[RPBE ΔSCF on r2SCAN+rVV10 geometries] bare Ir(111), Al atom (in C2H6Al; bonded to 2 C, and to 3 Ir of the surface) of the adsorbed product of the step AlHMe2 → AlMe2* + H*, coverage 0.98 per nm² (remark: its lab check passed, but had no case like this; its calibration, in a metal, may not carry over; the product may have lower forms): core-level Al 2p3/2 binding energy (from the Fermi level, calibrated to one measured line) = 72.62 eV
[PBEsol ΔSCF on r2SCAN+rVV10 geometries] clean α-Al2O3(0001) slab, surface Al atom (bonded to 3 O, and to Cl of the adsorbate; 0.5 Å above the adsorbate-free surface's top heavy atom) beside reacted WOCl4 (split into Cl2OW (on Al and O) and 2 × Cl (on Al)), coverage = 0.73/nm2 (remark: its lab check passed, but had no case like this; its calibration, in a metal, may not carry over; other products may be lower): core-level Al 2p3/2 binding energy (from the vacuum level of the adsorbate-free surface, calibrated to one measured line) = 77.91 eV
[PBEsol ΔSCF on r2SCAN+rVV10 geometries] (100)-oriented Si0.5Ge0.5 with a bare surface (tilted dimers, p(2×2) superstructure), Al atom (bonded to 2 C and Cl, and to Ge of the surface) of intact adsorbed AlMe2Cl, coverage = 0.82/nm2 (remark: its lab check passed, but had no case like this; one random arrangement of the alloy; its calibration, in a metal, may not carry over; at best metastable, as a reacted form is lower): core-level Al 2p3/2 binding energy (from the vacuum level of the adsorbate-free surface, calibrated to one measured line) = 77.84 eV
[r2SCAN ΔSCF on r2SCAN+rVV10 geometries] pristine NiAl(110), surface Al atom (bonded to 6 Ni and 2 Al, and to Cl of the adsorbate; 0.1 Å above the adsorbate-free surface's top heavy atom; one of 4 alike) beside intact adsorbed NbCl5, coverage = 1.08/nm2 (remark: its lab check passed, but had no case like this; its calibration, in a metal, may not carry over): core-level Al 2p3/2 binding energy (from the Fermi level, calibrated to one measured line) = 72.81 eV